crystal	system	theory	shortest Ir-Ir bond length at the adsorbate/surface interface [angstrom]	shortest C–Ir bond length between adsorbate and surface [angstrom]	maximum C–C bond distance in the adsorbate [angstrom]	longest iridium-carbon bond length in the adsorbate [angstrom]
Ir(CH2CHCHCH2)Cp adsorbed on Ir(211) precovered with 5.5 H per nm²	1.82 nm² cell	rev-vdW-DF2	2.63	2.12	1.49	2.27